Calculated properties

SevenNet-0 (machine-learned potential) gives Ga₅Al₃N₄As₄ in R3m an E_form of -0.3 eV/atom.

vdW-DF-C09 predicts that LiLa₂CuO₂S₂ in P4̄m2 has an E_form of -2.5 eV/atom.

SevenNet-0 (machine-learned potential) predicts that Sc₄CGa₂ in I4/mmm has an E_form of -0.6 eV/atom.

HSE06 gives KLiNb2O6 in Amm2 an E_form of -2.6 eV/atom.

r2SCAN gives Mo₅Ge in Cmmm an E_form of 0.0 eV/atom.

PBEsol predicts that WAlO₄ in Cmmm has an E_form of -2.5 eV/atom.

r2SCAN gives Ca₃N₂ in P6₃/mmc an E_form of -0.9 eV/atom. In experiments on Ca3N2 (Ia-3), the formation enthalpy is -103.2 kcal/mol.

LDA predicts that Tl₂FeFCl₃ in Immm (remark: not the ground state; doubtful: it includes the strain energy of another functional's geometry) has an E_form of -1.1 eV/atom.

MACE-MPA-0 (machine-learned potential) gives CaCd in Pnma an E_form of -0.3 eV/atom.

SCAN predicts that CdAlCl₅ in Immm (remark: doubtful: it includes the strain energy of another functional's geometry) has an E_form of -1.4 eV/atom.

RPA@r2SCAN predicts that Nb₂CoAl₃ in R3̄m has an E_form of -0.4 eV/atom.

PBEsol predicts that KBaP in F4̄3m has an E_form of -0.7 eV/atom.

PBEsol gives ZrPt₆Al in P4/mmm an E_form of -0.9 eV/atom.

rev-vdW-DF2 gives Hf₂ZrS₅Se in P3m1 an E_form of -1.7 eV/atom.

r2SCAN predicts that In₆BAs₇ in R3m has an E_form of -0.2 eV/atom.

optPBE-vdW gives Ca₃Y in Cmmm an E_form of 0.1 eV/atom.